Compound & Symmetry & Functional & Density of states within about 0.2 eV of the Fermi level [states/eV per atom] \\
\hline
trigonal Hf2ZrCN2 & #156 & hybrid DFT (HSE06) & 0.223 \\